Simulation summary

Task: estimate the PBEsol on HSE06 geometries result for the Li_{Ga}-In_{Ga} associate in wurtzite GaN [P6₃mc, #186] (charge -1, spin 1/2, about Cs symmetry, nucleus: Ga with 4 N at 1.88 to 1.97 Å, 3.85 Å from the atom with the most spin, mean of 2 alike).
Answer: ⁶⁹Ga quadrupole coupling constant -18.7 MHz and Voronoi spin population of the atom 0.000 electrons